Simulation summary

At the revPBE+D3(BJ) level, cubic AgSe3 [No. 229] shows a G_Hill of 25.93 GPa, a Young's modulus (Voigt–Reuss–Hill average) of 70.41 GPa, a single-crystal elastic constant C11 of 137.2 GPa, a single-crystal elastic constant C12 of 55.01 GPa, a single-crystal elastic constant C44 of 18.89 GPa and a highest Γ-point phonon frequency of the simulation cell of 181.2 cm-1. At the PET-OMAD-S (machine-learned potential) level, triclinic InGa2PSbAs [No. 1] shows an atomic volume of 25 Å³/atom. At the LDA level, a (110) slab of monoclinic CoAl7 [No. 10] (thickness t = 9.6 Å) shows a vacuum work function of 4.2 eV. According to AM05, a neutral O vacancy in rutile VO2 (simulation box of 24 atoms) has a D(E) averaged from about 0.4 eV below to about 0.4 eV above EF of 0.576 states/eV per atom, a spin polarization near the Fermi level of 46.14 % and a maximum local spin moment of 1.281 Bohr magnetons. At the HSE06@PBE level, orthorhombic GeSnSiN4 [No. 24] shows a computed energy band gap of 3.0 eV. According to PBEsol, a (100) slab of tetragonal Hf4N3 [No. 139] (thickness t = 4.5 Å) has a ⟨dNN⟩ of 2.206 Å, a z_max − z_min of the slab's atomic positions of 2.481 Å and a minimum atomic pair distance r_min of 2.160 Å. According to WC, a (111) slab of L12 Fe3Pt [No. 221] (thickness t = 4.2 Å) (remark: doubtful: it includes the strain energy of another functional's geometry) has an E_surf of 2.2 J/m^2. At the PBEsol level, Sc substituting for Lu in LuIn3 [Pm-3m] (1 in 8) shows an a of 4.512 Å, a mean dopant–neighbour distance over the 12 closest atoms of 3.168 Å and an atomic volume change ΔΩ/Ω0 of -0.547 %. At the PBE+D3(BJ) level, monoclinic Bi2Sb4Se3Te6 [No. 12] shows an average spacing between adjacent layers of 9.803 Å. At the PBEsol level, orthorhombic Ta2VC3 [No. 71] shows a bulk elastic modulus of 330 GPa. According to r²SCAN, a neutral H interstitial in BaPd2As2 [P4/mmm] (30-atom cell) has a D(E) averaged from about 0.4 eV below to about 0.4 eV above EF of 0.302 states/eV per atom. At the PBE level, a (101) slab of tetragonal Pt3Al [No. 140] (thickness t = 8.9 Å) (remark: doubtful: it includes the strain energy of another functional's geometry) shows an E_surf of 1.7 J/m^2.